{"formula": "WSSe", "sg": "P-3m1", "case": "sheet, 1 layer", "xc": "r²SCAN+rVV10", "remark": "doubtful", "E_vac − E_VBM [eV]": 5.27}
{"formula": "rhombohedral GeSi₅C₂", "sg": "#160", "case": "(112̄0)-oriented surface, 6.5 Å film", "xc": "PBEsol", "E_vac − E_VBM [eV]": 4.57}
{"formula": "trigonal Li₂ClBr", "sg": "#156", "case": "(112̄0)-oriented surface, 4.0 Å film", "xc": "PBE", "E_vac − E_VBM [eV]": 7.46}
{"formula": "MgCdI4", "sg": "C2/m", "case": "sheet, 2 layers", "xc": "PBE0@PBE", "E_vac − E_VBM [eV]": 7.27}